Task: estimate the HSE result for monoclinic Y₂SrSe₄ (P2/m, #10).
Answer: formation energy -2.21 eV/atom

Q: What does GGA-PBEsol give for orthorhombic AuPd₂Ni₂ (Pmmn, #59) (m/n superlattice, m = 2, n = 2)?
A: The formation energy is 0.06 eV/atom.

Q: What does r2SCAN+rVV10 give for rhombohedral GaAlB₂N₃Sb (R3m, #160) (m/n superlattice, m = 2, n = 2)?
A: The formation energy is -0.50 eV/atom.

Task: estimate the GGA-PBEsol result for orthorhombic CuAlPd₂ (Pmma, #51) (m/n superlattice, m = 2, n = 2).
Answer: formation energy -0.61 eV/atom

Q: What does r²SCAN give for orthorhombic GaAlTe₃ (Imm2, #44) (m/n superlattice, m = 1, n = 1)?
A: The formation energy is -0.46 eV/atom.

Q: What does r²SCAN give for CsNaZn2AsP (Pm) (2 + 2 superlattice)?
A: The formation energy is -0.50 eV/atom.

Task: estimate the LDA result for rhombohedral InScO₃ (R3c, #161) (remark: doubtful: it includes the strain energy of another functional's geometry).
Answer: formation energy -2.86 eV/atom

Task: estimate the GGA-PBEsol result for a sheet of PbAt2 (remark: doubtful: it includes the strain energy of another functional's geometry).
Answer: formation energy -0.64 eV/atom